Simulation summary

## Nd2Co3Ge5 [Ibam]
r2SCAN meta-GGA results
plasma frequency: 2.59 eV
RMS Fermi velocity: 2.87 ×10⁵ m/s
ρλ: 23.3 ×10⁻¹⁶ Ω m²
lowest plasma frequency ω$_{p}$: 2.47 eV
Drude plasma energy (maximum over directions): 2.72 eV
best-axis ρλ: 22.6 ×10⁻¹⁶ Ω m²